{"formula": "Ta-V-Rh compound Ta2V3Rh", "sg": "P6_3/mmc, no. 194", "case": "Hf_Ta center, substituted fraction x = 1/12", "xc": "optB88-vdW", "average DOS within approximately ±0.4 eV of the Fermi level [states/eV per atom]": 1.013}
{"formula": "Nb-Ru-Zn compound Nb4Ru5Zn", "sg": "P4/mmm, no. 123", "case": "neutral V_Zn center, supercell of 40 atoms", "xc": "r²SCAN+D3(BJ)-ATM", "average DOS within approximately ±0.4 eV of the Fermi level [states/eV per atom]": 0.908}
{"formula": "B2 ruthenium aluminide", "sg": "Pm-3m, no. 221", "case": "Pd_Ru center, substituted fraction x = 1/16", "xc": "r²SCAN+rVV10", "average DOS within approximately ±0.4 eV of the Fermi level [states/eV per atom]": 0.681}
{"formula": "Nb3TiC2P2", "sg": "P3m1, no. 156", "case": "S_P center (next to 3 Nb and 3 Ti), substituted fraction x = 1/8", "xc": "HSE06 hybrid DFT", "average DOS within approximately ±0.4 eV of the Fermi level [states/eV per atom]": 0.246}
{"formula": "Cr-Ni compound CrNi5", "sg": "Amm2, no. 38", "xc": "DFT (PBEsol)", "average DOS within approximately ±0.4 eV of the Fermi level [states/eV per atom]": 1.616, "spin polarization near the Fermi level [%]": -7.04, "maximum spin magnetic moment on a single atom [μB]": 0.312}
{"formula": "Ni3Si", "sg": "Pm-3m", "case": "Ir substituting for Si, 1 in 8", "xc": "HSE06 hybrid DFT", "average DOS within approximately ±0.4 eV of the Fermi level [states/eV per atom]": 0.521}
{"formula": "hafnium cobalt germanide (HfCoGe2)", "sg": "P4/nmm, no. 129", "case": "Ti_Hf center, substituted fraction x = 1/8", "xc": "r2SCAN meta-GGA", "average DOS within approximately ±0.4 eV of the Fermi level [states/eV per atom]": 0.484}
{"formula": "SnGe3", "sg": "R3m", "case": "neutral Ge-on-Sn antisite (site 1 of 2), 32-atom cell", "xc": "r2SCAN meta-GGA", "average DOS within approximately ±0.4 eV of the Fermi level [states/eV per atom]": 0.057}
{"formula": "Cr-Mn-Rh compound CrMnRh6", "sg": "P-6m2, no. 187", "xc": "HSE06 hybrid DFT", "average DOS within approximately ±0.4 eV of the Fermi level [states/eV per atom]": 0.847, "spin polarization near the Fermi level [%]": 33.82, "maximum spin magnetic moment on a single atom [μB]": 4.285}
{"formula": "Ta-Cr compound Ta8Cr", "sg": "I4/mmm, no. 139", "case": "neutral V_Ta center (8-fold site), supercell of 27 atoms", "xc": "HISS", "average DOS within approximately ±0.4 eV of the Fermi level [states/eV per atom]": 0.933}
{"formula": "Ta7Ir6", "sg": "R-3m", "xc": "HSE06 hybrid DFT", "average DOS within approximately ±0.4 eV of the Fermi level [states/eV per atom]": 0.660}
{"formula": "Ta-Nb-Mo compound Ta4NbMo3", "sg": "Pmmm, no. 47", "case": "neutral V_Ta center (next to 6 Mo, 2 Nb and 6 Ta), supercell of 32 atoms", "xc": "HSE06 hybrid DFT", "average DOS within approximately ±0.4 eV of the Fermi level [states/eV per atom]": 0.759}
{"formula": "Sc4CNSe2", "sg": "P2/m, no. 10", "case": "neutral N_C center, supercell of 32 atoms", "xc": "r²SCAN+SOC", "average DOS within approximately ±0.4 eV of the Fermi level [states/eV per atom]": 0.313}
{"formula": "tantalum tungsten titanium carbide (Ta2WTiC4)", "sg": "Cmmm, no. 65", "case": "neutral Ta_W center, supercell of 32 atoms", "xc": "HSE06 hybrid DFT", "average DOS within approximately ±0.4 eV of the Fermi level [states/eV per atom]": 0.256}
{"formula": "VNb2CN2", "sg": "P3m1, no. 156", "xc": "r2SCAN meta-GGA", "average DOS within approximately ±0.4 eV of the Fermi level [states/eV per atom]": 0.416}
{"formula": "fcc gold", "xc": "WC", "average DOS within approximately ±0.4 eV of the Fermi level [states/eV per atom]": 0.290}